DFT results

Within vdW-DF3-opt1, Si4GeSn3 (space group Pmm2) is found to have an average DOS within approximately ±0.2 eV of the Fermi level of 0.037 states/eV per atom.

Zn3Cd4S5Te2 (space group R3m) (at 4.5 GPa) was studied in Stillinger-Weber (force field), where its cell volume per atom equals 23.5 Å³/atom.

In2GaBP3Sb (space group Amm2) was studied in GGA-PBEsol, where its polycrystalline longitudinal sound velocity equals 5.114 km s⁻¹, its vt (polycrystal) equals 2.877 km s⁻¹ and its Debye temperature from elastic wave velocities equals 340.2 K.

Within r²SCAN, InLaSe2 (space group R-3m) is found to have a lowest zone-centre optic mode frequency (negative when imaginary) of 40.76 cm⁻¹.

Within PET-OMat-S (machine-learned potential), NiMnTiHf (space group P4mm) is found to have a lowest zone-centre optic mode frequency (negative when imaginary) of 102.6 cm⁻¹.

Within r²SCAN, Co4Cu3Ge2 (space group P-3m1) (remark: doubtful; without LO-TO splitting) is found to have a highest optical phonon frequency at Γ of 268 cm⁻¹.

Hg4MgSe3Te2 (space group R3m) was studied in GGA-PBEsol, where its lowest zone-centre optic mode frequency (negative when imaginary) equals 15.49 cm⁻¹.

Within GGA-PBEsol, CaZnOTe (space group P63mc) is found to have a lowest zone-centre optic mode frequency (negative when imaginary) of 41.56 cm⁻¹, an average high-frequency dielectric constant of 6.622, a κl,avg (300 K) of 4.028 W m-1 K-1, a phonon thermal conductivity κph in the plane normal to c at 300 K of 4.687 W m-1 K-1, a lattice thermal conductivity in the c direction at 300 K of 2.708 W m-1 K-1 and an average lattice thermal conductivity of the isotopically pure crystal at 300 K of 4.106 W m-1 K-1.

Within GGA-PBEsol, Ti3C (space group R-3c) (on the lattice of Ti3O) (remark: without LO-TO splitting) is found to have a highest optical phonon frequency at Γ of 676 cm⁻¹.

Within GGA-PBEsol, InAl3N3As (space group P3m1) (remark: without LO-TO splitting) is found to have a highest optical phonon frequency at Γ of 721 cm⁻¹.

TaYN2 (space group P63/mmc) was studied in PET-OMat-S (machine-learned potential), where its cell volume per atom equals 12.2 Å³/atom.

Within r2SCAN+D3(BJ)-ATM, Zn2AgI5 (space group P1) (at 3 GPa) is found to have a cell volume per atom of 31.2 Å³/atom.

Within HSE06, Zn4Cd2Te5Se (space group Cm) is found to have a ΔEf of -0.63 eV atom⁻¹.

Zr2Al3Ge (space group Pmm2) was studied in GGA-PBEsol, where its lowest zone-centre optic mode frequency (negative when imaginary) equals 93.38 cm⁻¹.

ZrSr6O8 (space group Fm-3m) was studied in r²SCAN, where its a equals 10.14 Å, its mass density equals 4.738 g/cm3, its mean distance to the closest neighbouring atom equals 2.352 Å, its minimum distance from Sr to its nearest neighbors equals 2.536 Å and its longest Sr–X distance (X = first-shell neighbor) equals 2.567 Å.

SnHf2Pb3O9 (space group P3m1) was studied in MACE-MPA-0 (machine-learned potential), where its lowest zone-centre optic mode frequency (negative when imaginary) equals 22.21 cm⁻¹.

antiperovskite PdFe3N was studied in MS-PBEl, where its ΔEf equals -0.07 eV atom⁻¹.

Within PBE0, AlGa2ScN4 (space group P-4m2) (-1% biaxial strain in the (110) plane) is found to have a calculated min. direct gap of 4.575 eV.

Within r²SCAN, InAg2Zr (space group P2/m) (remark: doubtful) is found to have a VRH Poisson's ratio of 0.372, a polycrystalline longitudinal sound velocity of 3.850 km s⁻¹, a vt (polycrystal) of 1.740 km s⁻¹ and a Debye temperature from elastic wave velocities of 214.3 K.

Ca2LiSbO (space group P4/mmm) was studied in HSE06, where its ΔEf equals -1.80 eV atom⁻¹.

Within GGA-PBEsol, CaF2-type nickel disilicide (+2.4% biaxial strain in the (111) plane) is found to have a lowest zone-centre optic mode frequency (negative when imaginary) of 278.1 cm⁻¹, a basal-plane resistivity due to electron-phonon scattering at 300 K of 11.24 micro-ohm cm, a phonon-limited electrical resistivity ρc at 300 K of 12.54 micro-ohm cm, an electron-phonon coupling parameter of 0.301 and an electron mean free path (EMFP) at 300 K of 12.03 nm. Experiment gives unstrained NiSi2 (Fm-3m) a resistivity of 50 μΩ cm (approximate).

Within r2SCAN+SOC, AlInPt2Ag4 (space group P-6m2) is found to have a cell volume per atom of 18.2 Å³/atom.

Within LDA, AlSn3Ca2 (space group Cm) (on the lattice of Ca2Ga3Al) is found to have an average DOS within approximately ±0.2 eV of the Fermi level of 0.414 states/eV per atom.

Within r2SCAN+rVV10, Bi2SnS2Te2 (space group R3m) is found to have a cell volume per atom of 29.7 Å³/atom.